Calculated properties

We ran r2SCAN+rVV10 on the reaction Ta-N + NH3 → Ta-NH2 + H-N of one molecule with one Ta-N bond in a-Ta3N5 (at one 2.2 Å bond picked for a low transition state and for a low product, with the attacked Ta bonded to 6 N, and the leaving N to 3 Ta at angles of 94° and 172° to the bond, in the product) (remark: a learned potential made the glass; other bonds change too; the attacked bond doesn't fully break) and found that its r(Ta_attacked–N_leaving) is 2.29 Å, its internuclear distance r between the attacked tantalum and the nitrogen of the attacking molecule is 2.17 Å, its distance between the N of the molecule and the transferred H is 3.68 Å and its d(N_leaving–H_transferred) is 1.03 Å.